BiAsSe3, neutral vacancy on the selenium sublattice (V_Se) (next to 3 As) in a sheet, 45-atom cell, from the pure elements; MACE-MPA-0 (machine-learned potential); formation energy E_f 0.57 eV
BaHg2 (Imma), neutral Ba vacancy, 24-atom cell, Ba-rich; BLYP (remark: doubtful: it includes the strain energy of another functional's geometry); formation energy E_f 3.16 eV
Ga3Al3P4As2 (P-4m2, tetragonal), neutral copper in an interstitial position (Cu_i), 24-atom cell, from the pure elements; DFT-LDA (remark: doubtful: it includes the strain energy of another functional's geometry); formation energy E_f 1.66 eV
PtPdAgB (R3m, rhombohedral), neutral vacancy on the boron sublattice (V_B), 28-atom cell, from the pure elements; PET-MAD-S 1.6 (machine-learned potential); formation energy E_f 0.20 eV
LaPdGa (P-6m2, hexagonal), neutral vacancy on the lanthanum sublattice (V_La), 36-atom cell, from the pure elements; HSE (remark: doubtful: it includes the strain energy of another functional's geometry); formation energy E_f 3.98 eV
IrAl5 (I4/mcm), neutral Kr interstitial, 24-atom cell, Ir-rich; PET-MAD-S 1.6 (machine-learned potential); formation energy E_f 7.12 eV
MgPdCuO4 (Imma, orthorhombic), neutral vacancy on the palladium sublattice (V_Pd), 28-atom cell, from the pure elements; GGA-PBEsol; formation energy E_f 4.16 eV
TlSbO3 (R-3), neutral O vacancy, 30-atom cell, from the pure elements; r²SCAN; formation energy E_f 3.83 eV
MgCd2S2Te (P3m1, trigonal), neutral oxygen in an interstitial position (O_i), 24-atom cell, from the pure elements; GGA-PBEsol; formation energy E_f -0.88 eV
AgGeAsO5 (C2/c), neutral As-on-Ge antisite, 32-atom cell, from the pure elements; r²SCAN+D3(BJ)-ATM (remark: doubtful: it includes the strain energy of another functional's geometry); formation energy E_f 2.93 eV
TaNb14Sb (P4/mmm, tetragonal), neutral vacancy on the niobium sublattice (V_Nb) (site 5 of 5), 32-atom cell, from the pure elements; PET-OMat-S (machine-learned potential); formation energy E_f 2.65 eV
SrGa6 (P4/mmm, tetragonal), neutral strontium self-interstitial (Sr_i), 28-atom cell, Sr-rich; PET-OMAD-S (machine-learned potential); formation energy E_f 3.02 eV
Ca2PtAl3 (P63/mmc, hexagonal), neutral vacancy on the calcium sublattice (V_Ca), 36-atom cell, from the pure elements; HSE (remark: doubtful: it includes the strain energy of another functional's geometry); formation energy E_f 2.01 eV
double perovskite Sr2CoNbO6 (Fm-3m, cubic), neutral vacancy on the strontium sublattice (V_Sr), 40-atom cell, from the pure elements; r²SCAN+rVV10 (remark: doubtful: the cells may be in different spin or electronic states, so their differences needn't come from the stated change); formation energy E_f 11.57 eV
TaOI2, neutral I vacancy (site 1 of 2) in a sheet, 32-atom cell, from the pure elements; DFT-LDA (remark: doubtful: it includes the strain energy of another functional's geometry); formation energy E_f 3.32 eV
Ag3Cu4 (R3, rhombohedral), neutral vacancy on the copper sublattice (V_Cu) (site 2 of 2), 28-atom cell, Ag-rich; HSE (remark: doubtful: it includes the strain energy of another functional's geometry); formation energy E_f 0.93 eV
Rb2OsO2F4 (C2/m), neutral Os vacancy, 36-atom cell, from the pure elements; GGA-PBEsol (remark: doubtful); formation energy E_f 6.47 eV
BaLa2Se3 (P-3m1), neutral Se vacancy (next to 3 Ba and 3 La), 24-atom cell, from the pure elements; HSE (remark: doubtful: it includes the strain energy of another functional's geometry); formation energy E_f 4.82 eV
barium tetrafluoridobromate(III) (I-4, tetragonal), neutral vacancy on the fluorine sublattice (V_F) (site 1 of 4), 44-atom cell, from the pure elements; r²SCAN; formation energy E_f 2.29 eV
Ga5AlN5P (Cm, monoclinic), neutral vacancy on the nitrogen sublattice (V_N) (site 3 of 5), 36-atom cell, from the pure elements; GGA-PBEsol; formation energy E_f 2.38 eV
Sn2Ge13Si (P3m1, trigonal), neutral tin on the germanium site (Sn_Ge) (site 9 of 13), 48-atom cell, from the pure elements; GGA-PBEsol; formation energy E_f 0.14 eV
Sr2MgIr4Sb3 (P-4m2), neutral Sr vacancy, 30-atom cell, from the pure elements; GGA-PBEsol; formation energy E_f 3.34 eV
In7AsSb6 (R3m, rhombohedral), neutral vacancy on the indium sublattice (V_In) (site 7 of 7), 42-atom cell, from the pure elements; r²SCAN+D3(BJ) (remark: doubtful: it includes the strain energy of another functional's geometry); formation energy E_f 3.13 eV
K2NaRhH6 (P-3m1, trigonal), neutral potassium self-interstitial (K_i), 30-atom cell, from the pure elements; r²SCAN; formation energy E_f 1.44 eV